Q: What does rev-vdW-DF2 give for solid Cr(C12H13)2 (C12H13 has SMILES Cc1cc2c(C)ccc(C)[c-]2c1) (molecular crystal, space group P21/c, 6 formula units per primitive cell)?
A: The mean Cr-C bond length is 2.158 Å, the shortest non-bonded C...H distance between molecules is 2.60 Å, the shortest intermolecular H···H distance is 2.29 Å and the shortest intermolecular C···C distance is 3.48 Å.